Simulation summary

PBE gives NiS3 (P21/m, #11) a net magnetization of 0.0 μB/atom.
PBE predicts that AgNdS2 (P21/c, #14) (remark: 4f moments left out) has a net magnetization of 0.0 μB/atom.
r2SCAN predicts that Cs2C(CN) (I4/mmm) has a net magnetization of 0.0 μB/atom.
r²SCAN+U predicts that Mn6O9Y2 (C2/m, #12) has a net magnetization of 0.0 μB/atom.
r2SCAN gives GeH2S3 (Cc, #9) a net magnetization of 0.0 μB/atom.
r²SCAN+rVV10 gives LaHCl2 (P63/mmc) a net magnetization of 0.0 μB/atom.
r²SCAN+U gives NiSeO4 (Cmcm) a net magnetization of 0.0 μB/atom.
r2SCAN gives CuLiS4Sc2 (C2/m, #12) a net magnetization of 0.0 μB/atom.
r2SCAN predicts that AlMgMn2Ni4 (P4/mmm, #123) (remark: the magnetic order is undecided) has a net magnetization of 0.0 μB/atom.
HSEsol predicts that Br6CuRb2Sb (I4/m, #87) has a net magnetization of 0.0 μB/atom.
r²SCAN+rVV10 gives RbOH·2H2O (Pmc21, #26) a net magnetization of 0.0 μB/atom.
r2SCAN gives Pb7S10Tl2 (R3m, #160) a net magnetization of 0.0 μB/atom.
r²SCAN+U+rVV10 gives Cl6CoTc (P2/m, #10) a net magnetization of 0.0 μB/atom.
r²SCAN+rVV10 predicts that potassium tetraselenoantimonate (K3SbSe4) (I-43m, #217) has a net magnetization of 0.0 μB/atom.
r2SCAN predicts that Sc3Sn3Ti2 (P63/mcm, #193) has a net magnetization of 0.4 μB/atom.
r²SCAN+rVV10 gives Br6Se8Tl2Zr5 (P-3, #147) a net magnetization of 0.0 μB/atom.
r2SCAN predicts that perovskite strontium stannate (Pnma, #62) has a net magnetization of 0.0 μB/atom.
r2SCAN gives GaMn2Ni2 (R-3m, #166) a net magnetization of 0.0 μB/atom.
r2SCAN gives Al3FeNi2Y3 (P-62m, #189) a net magnetization of 0.0 μB/atom.
r2SCAN gives AuLa2O4Rb3 (R-3m, #166) a net magnetization of 0.0 μB/atom.
r²SCAN+rVV10 gives cubic double perovskite Ba2BiLuO6 a net magnetization of 0.0 μB/atom.
r²SCAN+U+rVV10 gives Cr(OH)2F·H2O (P21) a net magnetization of 0.0 μB/atom.
r2SCAN predicts that phospham (PN2H) (C2, #5) has a net magnetization of 0.0 μB/atom.
r²SCAN+rVV10 gives LiOH·2H2O (Fdd2, #43) a net magnetization of 0.0 μB/atom.